Simulation summary

## Pb2SnSe3 (Cmmm), (100) surface, 9.1 Å film
PBEsol results
ionization potential: 4.1 eV

## La2Ni4InGa3 (P-4m2), neutral La-on-Ga antisite (4-fold site), 30-atom cell, from the pure elements
r2SCAN+rVV10+SOC results
remark: doubtful: it includes the strain energy of another functional's geometry
defect formation energy: 1.0 eV

## Hg4ZnSe2Te3 (Cm)
r2SCAN results
lattice constant a: 7.737 Å
lattice constant b: 4.467 Å
lattice constant c: 18.52 Å

## Ni₇Sn (Fm-3m), Pt substitutional on Ni (Pt_Ni) (next to 12 Ni), 1-in-28 replacement
PBEsol+DMFT results
largest lasting moment of a d shell in the paramagnet: 0.287 μB
largest instantaneous moment of a d shell: 1.050 μB

## In₅GaP₃As₃ (Pm), neutral vacancy on the P sublattice (V_P) (site 1 of 3), 24-atom supercell, elemental reference states
PET-MAD-S 1.6 (machine-learned potential) results
defect formation energy: 2.6 eV

## Y₂MnSe₄ (I4₁/amd), Ga substitutional on Mn (Ga_Mn), 1-in-4 replacement
r2SCAN results
substitution energy: 1.3 eV

## Au3Sb2 (R-3m), Ga substituting for Sb, 1 in 14
PET-OMAD-S (machine-learned potential) results
remark: doubtful: it relaxed to a cell whose proportions differ from the given one's by over 8%
substitution energy: -0.3 eV

## beta-BiTaO₄, Ce substitutional on Ta (Ce_Ta) (site 1 of 2), 1-in-4 replacement
PBEsol results
lattice constant a: 5.505 Å
lattice constant b: 7.850 Å
lattice constant c: 7.809 Å
mean distance from the doped site to its 6 nearest neighbours: 2.218 Å
change in volume per atom: 3.208 %

## Fr₅Br₂I₃ (C2/m), (110)-oriented surface, film 10.1 angstroms in thickness
r2SCAN+D3(BJ)-ATM results
electron affinity: 1.4 eV

## Ba3Hg2P4 (C2/m)
HSE06 results
computed band gap: 0.0 eV

## FeGe₅N₆O₃ (P1), close dopant pair
r2SCAN results
net spin moment of the cell: 8 μB
largest spin moment on one atom: 3.228 μB
interaction energy of the pair (negative for attraction): -0.385 eV

## Sc2SbSe (P-6m2), (11-20) surface, 9.8 Å film
rev-vdW-DF2 results
computed band gap: 0.0 eV

## IrPt₃Sb₈ (R-3), neutral interstitial He (Heᵢ), 24-atom supercell, elemental reference states
PBEsol results
defect formation energy: 2.0 eV

## Pd₂Cu₂Sn (C2/m), Ni substitutional on Pd (Ni_Pd), 1-in-12 replacement
HSEsol results
density of states within about 0.4 eV of the Fermi level: 0.290 states/eV per atom

## ZrV₆Sn₄ (C2/m), neutral interstitial N (Nᵢ), supercell size: 33 atoms
r2SCAN results
density of states within about 0.4 eV of the Fermi level: 0.617 states/eV per atom

## hexagonal ZrP (P6₃/mmc), Sb substitutional on P (Sb_P) (site 1 of 2), 1-in-16 replacement
r2SCAN results
substitution energy: 2.7 eV

## Ti4Ga5Sn (P4/m)
SOGGA11 results
density of states within about 0.4 eV of the Fermi level: 0.546 states/eV per atom

## tetragonal spinel NiRh₂O₄, S substitutional on O (S_O), 1-in-16 replacement
PBEsol+DMFT results
largest lasting moment of a d shell in the paramagnet: 1.922 μB
largest instantaneous moment of a d shell: 1.956 μB

## Ba₅SSe₄ (Immm), (100)-oriented surface, film 4.6 angstroms in thickness
HSE06 results
surface energy: 0.5 J/m²

## Tl₂SeI₄ (I4/mmm), (101)-oriented surface, film 11.7 angstroms in thickness
LDA results
remark: doubtful: it includes the strain energy of another functional's geometry
surface energy: 0.1 J/m²

## InGa₅P₂As₄ (Pmm2)
HSE06 results
computed widest gap near the Fermi level: 1.418 eV
computed gap between filled and empty levels: 1.418 eV

## Y₅Bi₄Se (I4/m), (110)-oriented surface, film 13.7 angstroms in thickness
HSE06 results
remark: doubtful: it includes the strain energy of another functional's geometry
surface energy: 0.8 J/m²

## AgCuTeO (P4/nmm)
r2SCAN results
volume: 19 Å³ per atom

## Y₇CoIrTe₂ (Cm)
r2SCAN results
volume: 27 Å³ per atom